Calculated properties

Q: What does rVV10 give for C4H5BrN2O in P-1 (-1% biaxial strain in the (001) plane) (remark: doubtful)?
A: The mean electron effective mass is 3.60 m_e.